DFT results

crystal & space group & functional & C44 [GPa] & ν$_H$ & longitudinal sound velocity v$_l$ (polycrystalline) [km s⁻¹] & shear sound speed (polycrystalline) [km s⁻¹] & Debye characteristic temperature from elastic data [K] \\
\hline
Sc$_3$NiCu$_2$ & P4/mmm, tetragonal & PET-OMat-S (machine-learned potential) & 47.39 & 0.329 & 5.152 & 2.600 & 339.5 \\